MgIn7 [Fm-3m], Cd substituting for Mg, 1 in 4 by MS1 (remark: doubtful) => DOS near EF (about ±0.4 eV) 0.498 states/eV per atom
Be4Sn4P4Bi3Sb [P1] by DFT-r2SCAN => average volume per atom 24.5 Å^3/atom
CaIrFeGe2 [I-4m2], substitutional Zn on the Fe site (Zn_Fe), 1/5 substitution by PET-OMat-S (machine-learned potential) => substitutional energy 0.30 eV
SrLa4Ag5 [P4/mmm], (110) surface, 5.3 Å film by HISS => calculated band gap Eg 0.00 eV